ωB97M-V//ωB97X-D3(BJ) predicts that I⁺ fragment ion production via e⁻ + C2F3I → C2F3 + I⁺ + 2e⁻ in the gas phase (parent molecule: trifluoroiodoethylene) has a thermochemical threshold at 0 K of 13.20 eV.
r2SCAN+rVV10 predicts that a surface Co atom (bonded to 7 Si, and to Cl of the adsorbate; 0.5 Å below the adsorbate-free surface's top heavy atom) beside reacted ZrCl4 (split into Cl3Zr (on Co and Si) and Cl (on Co and Si)) on bare CoSi2(111), ending in a Si-Co-Si trilayer (coverage 0.91 per nm²) (remark: other products may be lower) has a distance from Co to its nearest bonded Si neighbour of 2.31 Å, a Co-Si bond length (max) of 2.39 Å and a Co–Cl bond length to the adsorbate of 2.42 Å.